r²SCAN ΔSCF on HSE06 geometries gives an O atom (bonded to 2 Si at 1.62 to 1.63 Å with an angle of 152°; 5.0 Å into the amorphous SiO2 from the interface) in a stack of amorphous SiO2 on rutile SnO2(101) (remark: atoms' shifts narrowly missed their lab check; one small model of the interface; includes this model's interface dipole) a core-level O 1s binding-energy shift (relative to the mean line inside the rutile SnO2) of 1.24 eV.
r²SCAN + a Boltzmann size-effect model gives C54 TiSi2 (#70) (orientation-averaged, single crystal, fully diffuse surfaces, a < b < c) (remark: not checked against measurements; its bulk resistivity comes from a calculation that missed its lab check) a resistivity of a 5 nm wide square wire at 295 K of 35.7 μΩ cm, a resistivity of a 10 nm wide square wire at 295 K of 23.3 μΩ cm, a resistivity of a 20 nm wide square wire at 295 K of 17.0 μΩ cm and a resistivity of a 50 nm wide square wire at 295 K of 13.2 μΩ cm.
HSE06 at r²SCAN's lattice gives the B interstitial in α-quartz SiO2 (defect charge +1, C1 point symmetry) (remark: the structure may be metastable in r2SCAN) an interatomic distance d_B–O from the defect B, averaged over 2 adjacent O atoms of 1.305 Å.
PBEsol predicts that rutile-type TiO2 with 2 substitutional Sc on the Ti sublattice and 1 vacancy on the O sublattice per 8-formula-unit cell (clamped single-domain crystal at 0 K, lowest-energy atomic arrangement found, optimized at zero stress, space group Imm2, referred to ideal rutile axes a ≤ b) (remark: the same calculation in r2SCAN+rVV10 missed its lab check; undoped rutile TiO2 comes out much too soft) has a lowest principal static k-value of 19.2, a second-largest principal static dielectric constant of 41.3 and an ε_static (largest eigenvalue) of 59.4.